## NaCeTe$_{2}$ (R-3m)
r2SCAN+rVV10 results
calculated E$_{g}$^dir: 0.99 eV
calculated SOC-corrected band gap: 0.91 eV

## Na3VOS3 (Pnma)
DFT-HSE06 results
calculated E$_{g}$^dir: 2.96 eV
calculated SOC-corrected band gap: 2.85 eV

## Li3Y2PuS6 (C2/m)
DFT-HSE06 results
calculated E$_{g}$^dir: 2.55 eV

## CsAu$_{2}$As (Cmcm)
DFT-HSE06 results
calculated E$_{g}$^dir: 1.67 eV
calculated SOC-corrected band gap: 1.51 eV
calculated minimum vertical band gap in the presence of SOC: 1.70 eV